First-principles data

## TiNi$_2$Al$_3$(10$\bar{1}$0) slab (space group P$\bar{3}$m1), thickness t = 7.2 Å
LDA results
density of states within about 0.2 eV of the Fermi energy: 0.876 states/eV per atom

## ordered Ti$_{0.5}$Zr$_{0.5}$S$_2$ (space group P$\bar{3}$m1)
r2SCAN+D3(BJ) results
computed largest eigenvalue gap in the neighborhood of the Fermi level: 0.481 eV
computed energy of the lowest unoccupied state relative to the highest occupied state: 0.481 eV